DFT results

r²SCAN run on CsMoTeO6 (space group P312), (11-20) surface, 5.4 Å film finished: mean distance to the nearest neighbour = 1.964 Å, distance between the film's outermost nuclei = 4.555 Å, shortest distance between two atoms = 1.697 Å
GGA-PBEsol run on MgRhZn, thin (001)-oriented layer, approximately 14 Å thick, indexed in the ordered unit cell, with In on the outermost Mg sites finished: mean distance to the nearest neighbour = 2.591 Å, height between the outermost atoms = 11.77 Å, distance from a replaced site to the nearest atom of the rest of the film = 2.741 Å
r²SCAN run on MgZr5Zn4 (space group #123), (101) facet, 13.0-Å-thick slab finished: mean distance to the nearest neighbour = 2.855 Å, distance between the film's outermost nuclei = 12.26 Å, shortest distance between two atoms = 2.769 Å
HSE run on RhAsTe (space group Pca21), (010) surface, 12.3 Å film finished: mean distance to the nearest neighbour = 2.482 Å, distance between the film's outermost nuclei = 10.74 Å, shortest distance between two atoms = 2.372 Å
GGA-PBEsol run on Fe3Al2 (space group #43), (100) facet, 6.4-Å-thick slab (remark: doubtful: the cells may differ in a second way, such as a distortion that only some of them made, so their differences needn't come from the stated change) finished: mean distance to the nearest neighbour = 2.398 Å, distance between the film's outermost nuclei = 4.749 Å, shortest distance between two atoms = 2.338 Å
r²SCAN run on CaIrSn (space group P-62m), (10-10) surface, 12.4 Å film finished: mean distance to the nearest neighbour = 2.754 Å, distance between the film's outermost nuclei = 11.21 Å, shortest distance between two atoms = 2.594 Å
HSE run on SnGeO4 (space group #109), (100) facet, 9.8-Å-thick slab finished: mean distance to the nearest neighbour = 1.874 Å, distance between the film's outermost nuclei = 9.106 Å, shortest distance between two atoms = 1.765 Å
r²SCAN run on V4Rh5 (space group #139), (100) facet, 8.0-Å-thick slab finished: mean distance to the nearest neighbour = 2.466 Å, distance between the film's outermost nuclei = 6.617 Å, shortest distance between two atoms = 2.314 Å
r²SCAN run on HfTi2C2N (space group #107), (110) facet, 6.6-Å-thick slab finished: mean distance to the nearest neighbour = 2.118 Å, distance between the film's outermost nuclei = 4.601 Å, shortest distance between two atoms = 2.022 Å
HSE run on wurtzite MgS, (11-20) facet, 14.1-Å-thick slab finished: mean distance to the nearest neighbour = 2.410 Å, distance between the film's outermost nuclei = 12.26 Å, shortest distance between two atoms = 2.354 Å
HSE run on HgZn3STe3 (space group #38), (010) facet, 12.7-Å-thick slab finished: mean distance to the nearest neighbour = 2.520 Å, distance between the film's outermost nuclei = 13.21 Å, shortest distance between two atoms = 2.340 Å
r²SCAN run on CaAuSb (space group #186), (10-10) facet, 4.0-Å-thick slab finished: mean distance to the nearest neighbour = 2.741 Å, distance between the film's outermost nuclei = 2.968 Å, shortest distance between two atoms = 2.616 Å